When the band of the Hf-N stretch of NH bonded to C and Hf (mixed with the skeletal bend at CH bonded to two C; bend of NH bonded to C and Hf; the higher in wavenumber of 2 such; one mode per cell) at the reacting site after the step OH* + aniline → NHPh* + H2O on hydroxylated monoclinic HfO2(-111), with 2.3 terminal OH and 2.3 bridging OH per nm² (1.3 nm² cell) is calculated with r²SCAN+rVV10 (remark: the product may have lower forms), the average interatomic distance in the bonds that stretch is 2.137 angstrom, the longitudinal Cartesian force constant between the bonded atoms is 9.2 eV/Å² and the relative contribution of the named vibration to the band is 26 %.
When a Ga atom (bonded to 4 O; 2.41 Å from the defect) at interstitial H (charge +1; as a hydroxyl; nearest metals Ga at 2.4 Å, Zn at 2.4 Å, Ga at 2.6 Å, Ga at 3.1 Å and Ga at 3.3 Å) in a-Ga-Zn-O (cation ratio Ga:Zn = 2:1) is calculated with r²SCAN (remark: such values missed their lab check; a learned potential made the glass), the ⁷¹Ga QCC (C_Q) is -22.2 MHz and the electric-field-gradient (EFG) asymmetry η is 0.72.
When Ni on Si's site in Si2N2O (space group Cmc21) (charge -1, spin 3/2, about C1 symmetry, nucleus: O with 1 Si at 1.59 Å and 1 Ni at 1.78 Å, 1.78 Å from the atom with the most spin) is calculated with r²SCAN on HSE06 geometries, the eQV_zz/h at the ¹⁷O nucleus is -3.50 MHz and the N↑ − N↓ in the atom's Voronoi cell is 0.216 electrons.
When the O atom (of those within 4 Å) whose 1s level changes most at an O vacancy (charge +2) in low-density a-InGaZnO$_{4}$ (ρ = 4.75 g/cm³) is calculated with LAK on r²SCAN geometries (remark: such values missed their lab check; a learned potential made the glass; some sites aren't minima in HSE06; some sites include a lasting rearrangement of the glass), the ¹⁷O C_Q magnitude (mean of the 6 sites with 1 In and 2 Ga neighbors) is 4.74 MHz.